We ran BLYP on tetragonal Cs$_2$InH$_5$ in P4/mmm and found that its electron band mass is 0.42 m_0.
We ran vdW-DF2 on monoclinic CdSnZn$_2$O$_4$ in P2/m and found that its median optical excitation energy is 4.369 eV.
When tetragonal AgCd$_5$ in I4/mcm is calculated with PET-OMat-S (machine-learned potential) (remark: doubtful: the cell is unstable against strain in DFT), the second-order elastic constant C$_{11}$ is 47.62 GPa, the second-order elastic constant C$_{12}$ is 48.02 GPa, the second-order elastic constant C$_{13}$ is 35.61 GPa, the second-order elastic constant C$_{33}$ is 90.96 GPa and the second-order elastic constant C$_{44}$ is 8.59 GPa.
We ran HSE12s on orthorhombic Sr$_3$MnFeO$_7$ in Cmmm (remark: doubtful: it includes the strain energy of another functional's geometry) and found that its total energy with respect to the I4mm-ordered phase is -5.110 meV/atom.
We ran HSE06 hybrid DFT on monoclinic Sc$_3$Au$_2$Al$_2$Zn$_2$ in Cm and found that its heat of formation is -0.64 eV/atom.
When tetragonal MnFeHfSi$_2$ in I$\bar{4}$m2 is calculated with PET-OMat-S (machine-learned potential), the heat of formation is -0.60 eV/atom.
We ran r2SCAN+D3(BJ) on MgY2Te4 in R-3m and found that its mean atomic volume is 32.0 A^3/atom.
We ran DFT (PBEsol) on monoclinic magnesium metavanadate in C2/m and found that its calculated E$_g$ is 2.49 eV.
When C18H4F4N4O4 in P-1 is calculated with HSE06+D3, the mean atomic volume is 11.3 A^3/atom.
When carbon tetrabromide phase II (at 6 GPa) is calculated with r2SCAN+rVV10, the electron band mass is 1.52 m_0.
We ran r2SCAN meta-GGA on trigonal Ba$_3$Sc$_2$HfO$_9$ in P$\bar{3}$m1 and found that its calculated E$_g$ is 0.00 eV.
When orthorhombic Nb$_5$Pb in Cmmm is calculated with HSE06 hybrid DFT, the heat of formation is -0.01 eV/atom.